First-principles data

Q: What does r²SCAN molecular dynamics give for the recoil ejection of H2O from the surface of OH/H2O (3:1) on GaN(0001), one ligand per top Ga atom (H2O with 1 O-Ga bond to the surface given 2.574 eV of translational energy straight out along the normal, its O starting 0.52 Å under the highest atom, single run in a 1.05 nm² cell at 0 K) (remark: may be off, as the trajectory didn't conserve energy well)?
A: The greatest force pulling the H2O back is 1.83 eV/Å, the rise of the H2O at the greatest force is 0.44 Å, the angle of its flight from the normal (as the H2O comes clear) is 3 degrees, the kinetic energy of its lateral motion (as the H2O comes clear) is 0.00 eV, the kinetic energy of its rotation and vibration (as the H2O comes clear) is 0.03 eV and the kinetic energy of the slab (as the H2O comes clear) is 0.23 eV.